Computed values

WHfS2Se2 (P3m1, No. 156) by vdW-DF-cx => density of electronic states g(E) within roughly 0.4 eV on either side of the Fermi level 0.180 states/eV per atom
Al2GaCl9 (P-3m1, No. 164) by DFT (PBE) (remark: doubtful) => density of electronic states g(E) within roughly 0.4 eV on either side of the Fermi level 0.084 states/eV per atom
AlCo (R-3m, No. 166), ferromagnetic by DFT-LDA => density of electronic states g(E) within roughly 0.4 eV on either side of the Fermi level 1.000 states/eV per atom, spin polarization near the Fermi level -27.39 %, maximum local spin moment 0.597 μ_B
CoNi3Si8 (Pmmm) by r2SCAN meta-GGA (remark: doubtful) => density of electronic states g(E) within roughly 0.4 eV on either side of the Fermi level 0.149 states/eV per atom
Pt5Co4Fe3 (Pmmm, No. 47) by optB86b-vdW => density of electronic states g(E) within roughly 0.4 eV on either side of the Fermi level 0.956 states/eV per atom, spin polarization near the Fermi level -48.22 %, maximum local spin moment 3.002 μ_B
AlTa6SiC4 (P-6m2, No. 187) by DFT (PBEsol) => density of electronic states g(E) within roughly 0.4 eV on either side of the Fermi level 0.320 states/eV per atom
PtFeMn (Fmm2, No. 42) by DFT (PBE) => density of electronic states g(E) within roughly 0.4 eV on either side of the Fermi level 1.159 states/eV per atom, maximum local spin moment 2.587 μ_B
Sn2SiGe3 (Cm, No. 8), +0.5% [010] uniaxial strain by DFT (PBEsol) => density of electronic states g(E) within roughly 0.4 eV on either side of the Fermi level 0.123 states/eV per atom, energy difference ΔE with respect to the unstrained lattice 0.146 meV per atom, uniaxial stress (+ tensile, − compressive) 0.463 GPa
Sr2Fe2O5 (Ima2), no spin by DFT (PBEsol) => density of electronic states g(E) within roughly 0.4 eV on either side of the Fermi level 1.007 states/eV per atom, ΔE relative to the FM-initialized calculation 639.3 meV per Fe atom
Si3CGe2 (Cm), +2% biaxial strain in the (010) plane by r2SCAN meta-GGA => density of electronic states g(E) within roughly 0.4 eV on either side of the Fermi level 0.128 states/eV per atom
AlPt2O4 (Fd-3m, No. 227), keeping the Ni2AlO4 lattice by r2SCAN meta-GGA => density of electronic states g(E) within roughly 0.4 eV on either side of the Fermi level 0.756 states/eV per atom
CuInIr4O8 (F-43m) by DFT (PBE) => density of electronic states g(E) within roughly 0.4 eV on either side of the Fermi level 0.311 states/eV per atom
HfWSi4 (P2/c) by DFT (PBEsol) => density of electronic states g(E) within roughly 0.4 eV on either side of the Fermi level 0.307 states/eV per atom
ZrHfAl4C5 (R3m, No. 160), +1.5% biaxial strain parallel to (0001) by vdW-DF-C09 => density of electronic states g(E) within roughly 0.4 eV on either side of the Fermi level 0.164 states/eV per atom
W3HfS4O4 (Cmmm, No. 65), +0.75% biaxial strain parallel to (001) by DFT (PBE) => density of electronic states g(E) within roughly 0.4 eV on either side of the Fermi level 0.399 states/eV per atom, energy difference ΔE with respect to the unstrained lattice 1.547 meV per atom, mean in-plane normal stress in the tension-positive convention 2.383 GPa
MoLi2F6 (P42/mnm, No. 136), keeping the Li2CrF6 lattice by DFT (PBEsol) (remark: doubtful) => density of electronic states g(E) within roughly 0.4 eV on either side of the Fermi level 0.406 states/eV per atom, spin polarization near the Fermi level 99.96 %